Calculated properties

Formula; Theory; Remark; Allen–Feldman thermal conductivity κAF at T = 600 K [W/m-K]
amorphous Si0.58Al0.42O0.632N0.772; r2SCAN+rVV10; "a learned potential made the glass; this method failed its lab check; its conductivities tend to be low"; 1.62